Calculated properties

[PBEsol (partly with r2SCAN force constants) + T-matrix and Boltzmann transport] 4H-carborundum (space group P6_3mc, #186), W_C, 4H, W_C(h), off-center and interstitial-plus-vacancy-like, charge +3, 1 unpaired electron, [W_C] = 1e20 cm⁻³, free-carrier scattering not included, direction-averaged value (remark: the same calculation in r2SCAN missed its lab check on dopants that give free carriers; the defect's scattering is probably a little low; leaves out scattering by the defect's spin or reorientation; from a small supercell, whose images affect the defect strongly): lattice thermal conductivity κL at 300 K for a boundary mean free path of 20 nm = 18.9 W/mK, lattice thermal conductivity κL at 300 K for a boundary mean free path of 100 nm = 31.1 W/mK, lattice thermal conductivity κL at 300 K for a boundary mean free path of 1000 nm = 41.2 W/mK
[r2SCAN-D4/SMD//B3LYP-D4 with no outer waters] aqueous conversion of [Al(C8H4O4)(H2O)4]⁺ (octahedral, singlet, ligand bound by 2 carboxyl O) to [Al(C8H5O4)(OH)(H2O)4]⁺ (octahedral, singlet, ligand bound by 1 carboxyl O, protonated at carboxyl O), balanced by liquid water; ligand, in any protonation state: phthalate (remark: not checked against measurements): standard-state Gibbs free energy change (25 °C) = 7.5 kJ/mol